Relaxed structures from a DFT study of P on B's site at the P core of the 30° Shockley partial in BP (F-43m)

They can include metastable forms and reference structures, such as a clean host or a free molecule. Learned potentials proposed many of the starting structures, and made any amorphous part.

The defect in the dipole's cell (B287P289, charge +1, net moment 1 μB), relaxed in r2SCAN:
576
Lattice="17.1489 -15.7539 0.7958 16.2748 15.7539 -0.6512 0 0 12.8304" pbc="T T T"
B 10.032 5.555 -0.199
P 10.012 7.55 -0.238
B 22.997 8.189 -0.196
P 13.783 4.908 -0.092
P 19.341 4.909 -0.079
B 15.634 5.562 -0.075
B 21.177 5.571 -0.123
P 15.613 7.526 -0.09
P 21.158 7.525 -0.134
B 11.887 8.19 -0.148
B 17.466 8.176 -0.088
P 17.468 10.138 -0.068
P 11.896 10.167 -0.133
B 13.771 10.807 -0.075
B 19.318 10.788 -0.088
P 12.005 2.272 -0.041
P 17.554 2.288 -0.007
B 13.843 2.944 -0.035
B 19.385 2.949 -0.035
P 19.339 12.749 -0.038
P 13.814 12.774 -0.014
B 15.688 13.429 0.009
P 15.8 -0.335 0.093
B 12.143 0.308 0.089
B 17.628 0.324 0.072
B 10.374 -2.352 0.248
B 21.471 -2.28 0.215
P 10.355 -0.379 0.161
P 23.416 -5.544 0.362
B 8.579 -5.025 0.378
P 8.582 -3.113 0.375
P 25.293 -2.86 0.409
P 6.721 -5.629 0.468
B 25.289 -4.865 0.452
B 4.903 -2.356 0.571
B 27.21 -2.254 0.73
P 4.945 -0.366 0.702
B 3.166 0.328 0.778
P 32.961 -0.338 0.921
P 3.325 2.309 0.943
B 31.146 0.335 0.966
B 5.215 2.955 1
P 27.365 -0.284 1.088
P 5.287 4.927 1.083
B 27.598 3.023 1.227
P 27.618 4.964 1.256
B 7.17 5.569 1.278
B 9.071 8.214 1.332
P 25.768 2.394 1.411
B 23.936 5.608 1.374
P 23.925 7.547 1.38
B 22.145 2.966 1.507
P 10.991 4.905 1.451
P 16.569 4.906 1.539
P 22.109 4.925 1.468
B 12.846 5.567 1.495
B 18.412 5.561 1.525
P 12.824 7.537 1.473
P 18.391 7.521 1.512
B 14.685 8.184 1.51
B 20.236 8.174 1.482
P 20.234 10.128 1.497
P 14.692 10.151 1.53
B 16.553 10.8 1.545
P 7.682 -0.533 1.602
B 20.41 0.332 1.646
P 14.783 2.285 1.598
P 20.323 2.296 1.569
B 11.125 2.938 1.564
B 16.621 2.944 1.587
P 16.59 12.765 1.601
B 18.446 13.423 1.592
P 14.96 -13.434 1.749
B 16.813 -12.771 1.739
P 13.041 -0.348 1.726
P 18.58 -0.33 1.678
P 24.076 -0.275 1.67
B 14.868 0.321 1.691
P 9.367 2.183 1.651
P 16.859 -10.807 1.8
B 18.72 -10.152 1.816
P 18.74 -8.185 1.843
B 15.034 -7.53 1.841
P 15.022 -5.571 1.834
B 16.866 -4.914 1.823
P 16.826 -2.952 1.78
B 13.12 -2.31 1.796
B 18.669 -2.293 1.776
B 9.427 0.245 1.76
B 13.184 -10.14 1.851
P 13.19 -8.187 1.871
B 20.602 -7.532 1.885
P 20.599 -5.561 1.871
B 11.323 -4.943 1.889
B 22.46 -4.9 1.932
P 11.297 -2.986 1.856
P 22.431 -2.927 1.866
B 24.284 -2.233 1.924
P 24.346 -8.191 2.037
B 9.498 -7.564 1.968
P 9.492 -5.622 1.975
B 7.656 -2.433 1.967
B 25.763 0.535 1.987
P 26.234 -5.546 2.1
B 5.803 -4.982 2.095
P 5.815 -3.038 2.126
B 28.118 -4.921 2.256
P 28.154 -2.948 2.321
B 6.029 0.296 2.262
B 30.056 -2.314 2.394
P 2.26 -0.345 2.367
B 0.444 0.331 2.413
P 30.241 -0.335 2.556
B 28.463 0.337 2.634
P 6.23 2.258 2.578
P 28.51 2.332 2.774
P 8.148 4.871 2.911
B 26.698 5.616 2.881
B 8.166 2.865 2.979
B 24.84 3.115 2.978
P 24.841 5.014 2.973
B 10.018 5.552 3.007
P 10.011 7.542 2.97
B 23.004 8.18 3.012
P 23.059 2.333 3.115
P 13.787 4.908 3.122
P 19.345 4.908 3.128
B 15.636 5.563 3.135
B 21.183 5.569 3.084
P 15.615 7.527 3.118
P 21.161 7.524 3.073
B 11.883 8.192 3.06
B 17.468 8.179 3.12
P 17.473 10.142 3.138
P 11.894 10.169 3.078
B 13.768 10.808 3.136
B 19.326 10.794 3.119
B 23.093 0.354 3.221
P 12.032 2.275 3.198
P 17.561 2.288 3.203
B 13.862 2.942 3.196
B 19.392 2.947 3.173
P 13.809 12.775 3.199
P 19.359 12.757 3.166
B 15.681 13.43 3.221
P 17.713 -13.438 3.332
P 15.817 -0.335 3.299
P 21.306 -0.316 3.285
B 12.091 0.307 3.324
B 17.647 0.325 3.276
B 14.068 -12.762 3.381
B 19.582 -12.774 3.354
P 14.098 -10.801 3.434
P 19.641 -10.809 3.419
B 15.946 -10.147 3.415
P 15.958 -8.185 3.44
B 17.81 -7.53 3.444
P 17.801 -5.567 3.435
B 14.092 -4.921 3.439
P 14.056 -2.962 3.4
P 19.614 -2.948 3.404
B 15.889 -2.298 3.374
B 21.459 -2.279 3.426
P 10.263 -0.404 3.41
B 21.517 -10.164 3.479
P 10.427 -8.201 3.547
P 21.539 -8.187 3.504
B 12.266 -7.538 3.487
P 12.256 -5.586 3.481
B 19.653 -4.912 3.456
B 10.366 -2.349 3.471
B 23.41 -7.531 3.607
P 23.419 -5.544 3.57
B 8.556 -4.963 3.592
P 8.546 -3.003 3.594
P 25.305 -2.872 3.61
P 6.72 -5.626 3.677
B 25.294 -4.869 3.658
B 4.941 -2.35 3.773
B 27.234 -2.266 3.919
P 5.079 -0.371 3.876
B 25.799 0.531 3.874
B 3.247 0.322 3.954
P 3.376 2.303 4.135
P 27.476 -0.298 4.187
P 32.938 -0.337 4.15
B 31.119 0.334 4.2
B 5.279 2.946 4.193
P 5.309 4.919 4.29
B 27.611 3.029 4.404
P 25.792 2.389 4.476
P 27.622 4.967 4.455
B 7.19 5.55 4.46
B 9.07 8.214 4.537
P 10.969 4.896 4.648
B 23.935 5.609 4.608
P 23.925 7.548 4.605
P 9.14 2.226 4.681
B 11.014 2.921 4.727
B 22.141 2.968 4.726
P 16.571 4.906 4.747
P 22.107 4.926 4.684
B 12.833 5.559 4.701
B 18.413 5.561 4.732
P 12.818 7.531 4.679
P 18.39 7.52 4.719
B 14.682 8.18 4.717
B 20.234 8.171 4.689
P 14.693 10.147 4.736
P 20.23 10.125 4.706
P 24.182 -0.269 4.766
P 14.796 2.286 4.811
P 20.319 2.296 4.786
B 16.628 2.944 4.8
B 16.555 10.799 4.751
P 16.594 12.764 4.804
B 18.453 13.423 4.792
P 13.059 -0.348 4.918
P 18.571 -0.33 4.903
B 14.88 0.321 4.888
B 20.393 0.332 4.877
P 14.954 -13.434 4.963
B 16.811 -12.77 4.951
P 16.859 -10.806 5.009
B 18.721 -10.15 5.024
B 15.034 -7.529 5.049
P 15.021 -5.571 5.043
B 16.865 -4.914 5.031
P 16.825 -2.952 4.99
B 13.124 -2.311 5
B 18.666 -2.294 4.987
B 9.286 0.271 5
B 13.186 -10.138 5.055
P 13.191 -8.185 5.078
P 18.741 -8.183 5.051
B 20.604 -7.531 5.092
P 20.603 -5.559 5.078
B 11.326 -4.947 5.094
B 22.466 -4.894 5.138
P 11.302 -2.992 5.061
P 22.442 -2.918 5.07
B 24.307 -2.226 5.115
P 24.355 -8.209 5.237
B 9.499 -7.566 5.165
P 9.495 -5.625 5.165
P 26.231 -5.547 5.31
B 5.796 -4.987 5.306
P 5.799 -3.046 5.35
B 7.626 -2.432 5.264
B 28.112 -4.916 5.467
P 28.144 -2.939 5.538
P 2.292 -0.344 5.548
B 5.915 0.313 5.541
B 30.039 -2.309 5.608
B 0.474 0.331 5.6
P 7.616 -0.54 5.666
P 30.154 -0.325 5.79
P 6.188 2.272 5.825
B 28.311 0.36 5.872
P 28.463 2.337 5.985
P 8.13 4.874 6.117
B 26.704 5.606 6.088
B 8.12 2.877 6.164
B 24.903 2.962 6.177
P 24.873 4.934 6.175
B 10.007 5.549 6.21
P 10.007 7.538 6.174
B 22.997 8.188 6.219
P 23.085 2.314 6.317
P 13.779 4.908 6.325
P 19.341 4.909 6.337
B 15.632 5.561 6.341
B 21.177 5.571 6.293
P 15.612 7.525 6.326
P 21.158 7.524 6.281
B 11.88 8.188 6.265
B 17.465 8.176 6.328
P 17.468 10.138 6.346
P 11.894 10.165 6.282
B 13.77 10.806 6.34
B 19.319 10.789 6.327
B 23.228 0.358 6.402
P 11.984 2.275 6.368
P 17.558 2.288 6.413
B 13.831 2.943 6.385
B 19.388 2.949 6.384
P 13.814 12.773 6.401
P 19.34 12.751 6.375
B 15.687 13.429 6.422
P 17.728 -13.438 6.529
B 19.602 -12.777 6.545
P 15.802 -0.336 6.511
P 21.38 -0.318 6.473
B 12.134 0.311 6.504
B 17.629 0.324 6.489
B 14.043 -12.768 6.588
P 14.089 -10.805 6.641
P 19.648 -10.811 6.621
B 15.94 -10.149 6.621
P 15.956 -8.185 6.647
B 17.809 -7.529 6.65
P 17.802 -5.565 6.642
B 14.088 -4.921 6.648
P 14.052 -2.961 6.61
P 19.62 -2.944 6.61
B 15.885 -2.299 6.583
B 21.471 -2.28 6.63
P 10.342 -0.373 6.574
B 21.522 -10.167 6.68
P 21.543 -8.189 6.708
B 12.264 -7.541 6.696
P 12.251 -5.588 6.691
B 19.656 -4.91 6.661
B 10.371 -2.349 6.665
P 10.422 -8.2 6.755
B 23.414 -7.538 6.806
P 23.418 -5.547 6.776
B 8.58 -5.028 6.795
P 8.582 -3.118 6.792
P 25.293 -2.861 6.824
P 6.721 -5.631 6.883
B 25.289 -4.865 6.867
B 4.904 -2.351 6.982
B 27.21 -2.254 7.145
P 4.951 -0.355 7.106
B 3.169 0.331 7.19
P 32.959 -0.338 7.332
B 31.145 0.334 7.378
P 3.347 2.309 7.352
B 5.249 2.955 7.416
P 27.365 -0.284 7.503
P 5.296 4.925 7.502
B 27.597 3.023 7.641
P 27.618 4.964 7.671
B 7.179 5.553 7.666
B 9.068 8.211 7.742
P 25.768 2.394 7.826
P 10.966 4.901 7.849
B 23.937 5.608 7.79
P 23.925 7.547 7.796
P 9.144 2.236 7.854
B 11.005 2.929 7.924
B 22.147 2.966 7.923
P 22.109 4.925 7.883
B 12.83 5.561 7.907
B 18.411 5.56 7.941
P 12.816 7.532 7.886
P 18.389 7.52 7.927
B 14.68 8.181 7.925
B 20.234 8.172 7.897
P 14.689 10.148 7.945
P 20.232 10.126 7.912
P 7.669 -0.544 8.013
P 14.774 2.285 8.01
P 20.325 2.296 7.986
B 16.615 2.943 8.004
P 16.566 4.906 7.954
B 16.551 10.798 7.96
P 16.587 12.764 8.015
B 18.443 13.42 8.004
B 16.806 -12.77 8.143
P 13.035 -0.346 8.138
P 18.582 -0.33 8.094
P 24.077 -0.275 8.085
B 9.382 0.286 8.141
B 14.864 0.322 8.106
B 20.411 0.332 8.062
P 14.956 -13.434 8.158
P 16.858 -10.806 8.211
B 18.718 -10.15 8.224
P 15.022 -5.572 8.249
B 16.866 -4.914 8.238
P 16.827 -2.952 8.196
B 13.117 -2.309 8.211
B 18.669 -2.294 8.192
B 13.183 -10.141 8.266
P 13.19 -8.188 8.286
P 18.739 -8.184 8.255
B 15.033 -7.53 8.256
B 20.602 -7.531 8.295
P 20.599 -5.561 8.284
B 11.322 -4.943 8.304
B 22.46 -4.9 8.344
P 11.294 -2.985 8.269
P 22.431 -2.927 8.28
B 24.284 -2.233 8.339
P 24.351 -8.208 8.444
B 9.499 -7.564 8.384
P 9.492 -5.623 8.392
B 7.647 -2.439 8.382
B 25.763 0.535 8.403
P 26.233 -5.55 8.514
B 5.8 -4.985 8.508
P 5.809 -3.043 8.537
B 28.117 -4.922 8.67
P 28.154 -2.949 8.736
B 6.015 0.289 8.681
B 30.055 -2.315 8.808
P 2.254 -0.347 8.774
B 0.439 0.33 8.823
P 30.241 -0.335 8.97
B 28.463 0.336 9.048
P 6.181 2.255 9.013
P 28.509 2.331 9.189
B 8.102 2.872 9.348
P 8.129 4.873 9.317
B 26.699 5.616 9.297
B 24.841 3.114 9.394
P 24.841 5.014 9.388
B 10.005 5.548 9.415
P 10.006 7.539 9.381
B 23.003 8.18 9.427
P 23.06 2.333 9.531
P 13.775 4.906 9.53
P 19.345 4.908 9.543
B 15.629 5.56 9.549
B 21.182 5.569 9.499
P 15.611 7.524 9.532
P 21.161 7.524 9.488
B 11.878 8.189 9.474
B 17.465 8.176 9.535
P 11.892 10.167 9.492
B 19.322 10.789 9.533
B 23.093 0.354 9.636
P 11.974 2.272 9.571
P 17.559 2.288 9.615
B 13.824 2.941 9.591
B 19.392 2.947 9.587
P 17.47 10.139 9.553
B 13.767 10.806 9.551
P 13.808 12.774 9.614
P 19.351 12.752 9.579
B 15.68 13.429 9.636
P 17.696 -13.438 9.731
B 19.552 -12.771 9.739
P 15.815 -0.334 9.712
P 21.307 -0.317 9.7
B 12.076 0.31 9.731
B 17.646 0.325 9.691
B 14.068 -12.762 9.793
P 14.097 -10.802 9.848
P 19.631 -10.807 9.826
B 15.945 -10.147 9.828
P 17.801 -5.567 9.85
P 14.055 -2.961 9.814
P 19.614 -2.948 9.819
B 15.889 -2.298 9.788
B 21.46 -2.28 9.84
P 10.244 -0.387 9.793
B 21.506 -10.155 9.881
P 15.958 -8.185 9.854
P 21.534 -8.182 9.913
B 12.266 -7.538 9.902
B 17.81 -7.53 9.857
P 12.256 -5.586 9.896
B 14.092 -4.921 9.854
B 19.653 -4.912 9.869
B 10.355 -2.34 9.875
P 10.427 -8.201 9.963
B 23.407 -7.533 10.007
P 23.418 -5.545 9.982
B 8.554 -4.962 10.009
P 8.539 -3.001 10.007
P 25.305 -2.873 10.025
P 6.718 -5.626 10.091
B 25.294 -4.87 10.07
B 4.93 -2.362 10.184
B 27.235 -2.266 10.334
P 5.054 -0.39 10.278
B 25.8 0.531 10.29
B 3.228 0.319 10.363
P 3.3 2.305 10.521
B 5.152 2.961 10.546
P 27.477 -0.298 10.602
P 32.937 -0.338 10.564
B 31.118 0.333 10.615
P 5.273 4.928 10.694
B 27.613 3.028 10.82
P 25.793 2.389 10.892
P 27.623 4.967 10.87
B 7.163 5.561 10.852
B 9.068 8.212 10.95
P 9.172 2.186 10.997
B 23.935 5.609 11.023
P 23.925 7.548 11.02
B 11.017 2.926 11.144
B 22.141 2.968 11.141
P 10.964 4.898 11.055
P 22.107 4.926 11.099
B 12.831 5.557 11.116
B 18.412 5.56 11.146
P 12.817 7.53 11.093
P 18.389 7.519 11.134
B 14.682 8.179 11.132
B 20.233 8.171 11.104
P 20.229 10.124 11.121
P 24.183 -0.27 11.181
P 14.781 2.285 11.212
P 20.319 2.296 11.201
B 16.619 2.944 11.206
P 16.568 4.906 11.159
P 14.692 10.146 11.151
B 16.554 10.798 11.167
P 16.592 12.763 11.219
B 18.451 13.42 11.208
P 13.054 -0.346 11.326
P 18.57 -0.33 11.317
B 14.875 0.322 11.299
B 20.393 0.332 11.292
P 14.952 -13.435 11.377
B 16.806 -12.77 11.362
P 16.856 -10.806 11.422
B 18.715 -10.149 11.436
B 16.865 -4.914 11.446
P 16.825 -2.952 11.404
B 13.121 -2.309 11.411
B 18.666 -2.294 11.402
B 9.289 0.253 11.416
B 13.187 -10.138 11.47
P 13.191 -8.186 11.493
P 18.739 -8.183 11.465
B 15.034 -7.53 11.464
B 20.602 -7.529 11.505
P 15.021 -5.571 11.457
P 20.601 -5.557 11.492
B 11.324 -4.943 11.505
P 11.298 -2.986 11.468
P 22.442 -2.918 11.484
B 24.307 -2.226 11.53
P 24.344 -8.196 11.647
B 9.499 -7.565 11.58
P 9.494 -5.624 11.579
B 22.465 -4.895 11.551
P 26.23 -5.546 11.724
B 5.795 -4.988 11.721
B 7.62 -2.425 11.679
P 5.795 -3.046 11.765
B 28.111 -4.917 11.882
B 5.874 0.284 11.939
P 28.144 -2.939 11.953
B 30.04 -2.309 12.024
P 2.285 -0.346 11.965
B 0.469 0.33 12.016
P 7.604 -0.526 12.088
P 5.922 2.24 12.138
P 30.155 -0.325 12.207
B 28.312 0.36 12.287
P 28.465 2.337 12.402
P 8.122 5.019 12.529
B 26.704 5.606 12.503
B 24.903 2.962 12.592
P 24.873 4.934 12.591
P 23.084 2.314 12.732
P 8.039 2.813 12.695
B 23.228 0.358 12.817
P 17.715 -13.438 12.946
P 21.379 -0.318 12.888
B 14.046 -12.768 13.006
B 19.578 -12.776 12.96
P 19.636 -10.81 13.036
B 15.941 -10.15 13.038
P 14.051 -2.961 13.023
P 19.619 -2.944 13.025
B 15.884 -2.298 12.997
P 14.09 -10.805 13.058
B 21.509 -10.162 13.095
P 15.957 -8.186 13.063
P 21.536 -8.186 13.124
B 12.264 -7.54 13.11
B 17.81 -7.53 13.066
P 12.251 -5.586 13.104
P 17.802 -5.566 13.057
B 14.088 -4.921 13.062
B 19.656 -4.91 13.077
P 10.422 -8.2 13.17
B 23.408 -7.534 13.222
